Crystal, Symmetry, Case, Functional, Remark, Result
InGaZnO4, P2/m, "Ga on Zn's site next to a vacancy of In, with its cations ordered, in its lowest form at each charge", r2SCAN, not checked against measurements, "relaxation volume in charge state -2 with the Fermi level at the valence band maximum -2.4 Å³; trace of the relaxation volume tensor for q = -2, EF at the CBM -8.7 Å³; dΔE_f/dε for (001) in-plane biaxial strain (positive in tension), q = -2, εF = 0 at the VBM 20 meV/%; strain coefficient of the formation energy for uniaxial stress along [100], tension positive, charge state q = -2, EF = VBM 25 meV/%"
Pt, Fm3̄m, "vacancy-trapped boron, B next to 5 Pt", r2SCAN, "run without spin, though r2SCAN would give the crystal moments; rough, from a coarse k-mesh", trace of the relaxation volume tensor 1.9 Å³
c-BN, -, "Ni at the B position (NiB), in its lowest form at each charge", r2SCAN, not checked against measurements, "relaxation volume in charge state +1 with the Fermi level at the valence band maximum 8.1 Å³; trace of the relaxation volume tensor for q = +1, EF at the CBM 8.7 Å³; dΔE_f/dε for (001) in-plane biaxial strain (positive in tension), q = +1, εF = 0 at the VBM -312 meV/%; rate of change of the formation energy with uniaxial-stress tensile strain along [110], q = +1, Fermi energy at the valence band edge, lowest value over orientations -184 meV/%; max ∂E_form/∂ε for [110] uniaxial stress, tension positive, maximum taken over orientations, charge state q = +1, εF = VBM -130 meV/%"
RhAl, Pm3̄m, Cl at an interstitial site (Clᵢ), r2SCAN, -, defect relaxation volume (216-site supercell) 28.1 Å³; shortest defect–Al distance 2.10 Å; Bader net charge of the chlorine atom forming the defect -1.04 e
4H-SiC, P63mc, "P on C's site next to P on Si's site, in its lowest form at each charge", HSE06, not checked against measurements, "relaxation volume of the defect with charge 0 10.9 Å³; rate of change of formation energy with (001) in-plane biaxial tensile strain at charge 0 -300 meV/%; dE_f/dε for uniaxial stress ∥ [100] (ε > 0 in tension, q = 0, min. over orientations) -138 meV/%; maximum ∂E_form/∂ε over orientations, uniaxial tension along [100] with lateral relaxation, charge state 0 -80 meV/%"
alpha-CaF₂, -, "H–F complex (Hᵢ–Fᵢ), in its lowest form at each charge", r2SCAN, not checked against measurements, "relaxation volume of the defect with charge 0 9.5 Å³; rate of change of formation energy with (001) in-plane biaxial tensile strain at charge 0 -76 meV/%; dE_f/dε for uniaxial stress ∥ [110] (ε > 0 in tension, q = 0, min. over orientations) -36 meV/%; maximum ∂E_form/∂ε over orientations, uniaxial tension along [110] with lateral relaxation, charge state 0 -4 meV/%"
Mo, Im3̄m, substitutional I (IMo), r2SCAN, -, defect relaxation volume (216-site supercell) 4.9 Å³; shortest defect–Mo distance 2.78 Å; Bader net charge of the iodine atom forming the defect -0.67 e
Ge-I, -, "Mn at an interstitial site (Mnᵢ), in its lowest form at each charge", r2SCAN, -, "relaxation volume in charge state +1 with the Fermi level at the valence band maximum 12.8 Å³; trace of the relaxation volume tensor for q = +1, EF at the CBM 20.3 Å³; dΔE_f/dε for (001) in-plane biaxial strain (positive in tension), q = +1, εF = 0 at the VBM -75 meV/%; rate of change of the formation energy with uniaxial-stress tensile strain along [110], q = +1, Fermi energy at the valence band edge, lowest value over orientations -46 meV/%; max ∂E_form/∂ε for [110] uniaxial stress, tension positive, maximum taken over orientations, charge state q = +1, εF = VBM -27 meV/%"